Calculated properties

compound & case & method & remark & result \\
\hline
interstitial H in amorphous In-Zn oxide (In:Zn = 1:5) & mean over sites & DD-PBE0 + transition-state theory with r²SCAN prefactors & a learned potential made the glass; not checked against measurements; only 9 of 24 sites gave a value; a larger cell would probably lower r2SCAN's barrier at most sites & base-10 logarithm of the transition-state-theory rate (per second) for metal-bound H to hydroxyl conversion over the lowest barrier, q = -1, 100 °C -1.0; base-10 logarithm of the transition-state-theory rate (per second) for metal-bound H to hydroxyl conversion over the lowest barrier, q = -1, 250 °C 3.0; base-10 logarithm of the transition-state-theory rate (per second) for metal-bound H to hydroxyl conversion over the lowest barrier, q = -1, 400 °C 5.3 \\
interstitial H in amorphous InGaZnO4 & mean over sites & HSE06 (relaxed in HSE06) + transition-state theory with r²SCAN prefactors & a learned potential made the glass; not checked against measurements; in r2SCAN it would probably ionise first at some sites & log10 of the jump rate in Hz at 100 °C, lowest-barrier H hop between metal neighbours, charge state -1 2.5; log10 of the jump rate in Hz at 250 °C, lowest-barrier H hop between metal neighbours, charge state -1 5.6; log10 of the jump rate in Hz at 400 °C, lowest-barrier H hop between metal neighbours, charge state -1 7.3 \\